| Crystal | Case | Functional | Remark | Mean q$_{B}$(Pr) [e] | Mean q$_{B}$(Hf) [e] | Mean q$_{B}$(O) [e] |
|---|---|---|---|---|---|---|
| polar orthorhombic (Pca21) HfO2 with Pr on 12.5% of the cation sites and compensating vacancies on 3.12% of the O sites | stress-free, one quasi-random Hf28Pr4O62 cell | r2SCAN+rVV10 | the polar phase is strongly distorted | 2.22 | 2.72 | -1.37 |